formula	case	method	remark	binding energy of the reactant to the surface (negative if bound) [eV]	E_rxn (product minus isolated reactants) [eV]
Si0.5Ge0.5(100)-(2×1), with one Cl on each dimer atom	etch step (*Ge)(*Si)(*SiCl)GeCl + Cl2(g) → (*Si)(*SiCl)GeCl2 + *GeCl (Cl2 breaking the Ge-Ge back bond), at the Ge that starts bonded to Cl at 2.16, Si at 2.40, Si at 2.47 and Ge at 2.44 Å, whose 2.44 Å bond breaks, 1.22 nm² cell	rev-vdW-DF2//r2SCAN+rVV10	not checked against measurements; one random arrangement of the alloy	-0.19	-1.34